{"compound": "KNbTe₂", "space_group": "No. 194", "method": "r2SCAN+rVV10", "modulus of rigidity [GPa]": 32, "modulus of elasticity [GPa]": 80}